{"compound": "α-Ga2O3 (R-3c) with 1.56 at.% of the Ga sublattice occupied by Nb (6.5×10^20 cm^-3)", "system": "neutral dopants in a periodic supercell, undoped r2SCAN lattice parameters, without SOC", "method": "r2SCAN", "remark": "the same calculation in HSE06 missed its lab check; dopant states pin the Fermi level, so the carrier count is an estimate", "optical effective mass for E ∥ c (pure host, rigid bands, equal electron count) [m0]": 0.307, "rigid-band optical mass m*_opt perpendicular to c of the undoped crystal at matched electron density [m0]": 0.298}
{"compound": "C_P-doped InAlP2 (P-4m2) at 6.25% site fraction, 1.4×10²¹ C/cm³", "system": "atomically ordered alloy, neutral dopants on a regular lattice, r2SCAN cell of the dopant-free crystal, SOC off", "method": "r2SCAN", "remark": "the same calculation in HSE06 missed its lab check", "conductivity effective mass along c for the undoped host with rigid bands at the same hole concentration [m0]": 0.723, "Drude optical mass transverse to c for the rigid valence bands of the undoped host with the same number of holes [m0]": 0.680}
{"compound": "fluorine-doped Ga2O3 in the α (R-3c) phase (F on 2.08% of O sites, 1.3×10²¹ F atoms per cm³)", "system": "neutral dopants in a periodic supercell, undoped r2SCAN lattice parameters, without SOC", "method": "TASK on r2SCAN geometries", "remark": "the same calculation in HSE06 missed its lab check", "optical effective mass for E ∥ c (pure host, rigid bands, equal electron count) [m0]": 0.465, "rigid-band optical mass m*_opt perpendicular to c of the undoped crystal at matched electron density [m0]": 0.438}
{"compound": "P-4m2 phase of InAlP2 in which beryllium substitutes for 12.5% of the indium atoms (1.4×10²¹ dopants per cm³)", "system": "atomically ordered alloy, neutral dopants on a regular lattice, r2SCAN cell of the dopant-free crystal, SOC off", "method": "HSE06 on r2SCAN geometries", "remark": "this method missed its lab check", "conductivity effective mass along c for the undoped host with rigid bands at the same hole concentration [m0]": 0.690, "Drude optical mass transverse to c for the rigid valence bands of the undoped host with the same number of holes [m0]": 0.656}
{"compound": "InGaZnO4 (R3m) with Ge on 4% of the Ga sites (4.9×10²⁰ cm⁻³)", "system": "crystal with Ga and Zn in separate layers, periodic array of neutral dopants, at the undoped r2SCAN lattice, no spin-orbit coupling", "method": "TASK on r2SCAN geometries", "remark": "the same calculation in HSE06 missed its lab check", "optical effective mass for E ∥ c (pure host, rigid bands, equal electron count) [m0]": 0.376, "rigid-band optical mass m*_opt perpendicular to c of the undoped crystal at matched electron density [m0]": 0.366}